Computed values

r2SCAN+rVV10 gives a free-standing (100) slab of polar orthorhombic (Pca21) HfO2 with 6 cation layers (polar axis [001], F-substituted surfaces, 1 O per 25 Å² on each face exchanged for 2 F apiece) (remark: not checked against measurements) an in-plane surface stress τ in the direction of the 5.01 Å cell vector (positive in tension) of 0.11 N/m, a surface stress component perpendicular to the 5.01 Å axis (positive in tension) of -0.60 N/m and an absolute shear surface stress along the 5.01 Å lattice vector of 1.92 N/m.